Crystal & Space group & System & Theory & Distance from the Ta atom to its nearest neighbour, Se (charge 0) [Å] & Displacement of the Ta atom from the lattice site (charge 0) [Å] \\
\hline
MgZn3Se4 & P-43m & Ta on Mg's site, an ordered alloy & DD-RSH-CAM & 2.52 & 0.38 \\